First-principles data

Crystal & Symmetry & Case & Functional & Remark & Highest Γ-point phonon frequency [cm⁻¹] & experimental value \\
\hline
In$_4$NAs$_3$ & R3m & (0001) biaxial strain, ε$_∥$ = -2.4%, ε$_⊥$ = 0 & r²SCAN & without LO-TO splitting & 511 & - \\
Ga$_3$Al$_2$P$_3$N$_2$ & R3m & - & GGA-PBEsol & without LO-TO splitting & 602 & - \\
BeMg3Se4 & I-42m & - & r²SCAN & without LO-TO splitting & 451 & - \\
MnCo2Sn & Fm-3m & -3% uniaxial strain along [110] & r²SCAN & without LO-TO splitting & 268 & - \\
Sr3Bi2O8 & R-3m & - & r²SCAN & without LO-TO splitting & 731 & - \\
MgSe & Pmmn & - & r²SCAN & without LO-TO splitting & 341 & - \\
KHI$_2$ & I4/mcm & - & r²SCAN+D3(BJ) & without LO-TO splitting & 776 & - \\
rhombohedral Bi & R-3m & +3% uniaxial strain along [1-100] & GGA-PBEsol & doubtful: it relaxed to a cell whose proportions differ from the given one's by over 8%; without LO-TO splitting & 96 & unstrained Bi (rhombohedral, R-3m): highest zone-centre phonon = 90 cm⁻¹ (single crystal, 300 K, Raman scattering) \\
KNa$_2$As & R3m & - & GGA-PBEsol & without LO-TO splitting & 210 & - \\
NaLiMg$_2$I$_6$ & Cm & - & r²SCAN & without LO-TO splitting & 286 & - \\
Sr$_2$Au$_4$ZnGaIn$_2$ & C222 & - & MACE-MPA-0 (machine-learned potential) & without LO-TO splitting & 151 & - \\
NbPd$_2$ & Immm & - & r²SCAN & without LO-TO splitting & 196 & - \\